Computed values

Within DFT (PBEsol), ScYP₂ (P4/mmm) is found to have a theoretical density of 4.030 g cm⁻³, a mean nearest-neighbour (NN) spacing of 2.719 Å, a lattice parameter a of 3.852 Å, a unit-cell parameter c of 5.437 Å and an avg. NN distance at the P site (6 neighbors) of 2.722 Å.
Zn₅S₄Te (I4̄m2) was studied in DFT (PBEsol), where its theoretical density equals 4.641 g cm⁻³, its mean nearest-neighbour (NN) spacing equals 2.364 Å, its lattice parameter a equals 3.906 Å, its unit-cell parameter c equals 27.33 Å and its avg. NN distance at the Zn site (4 neighbors) equals 2.387 Å.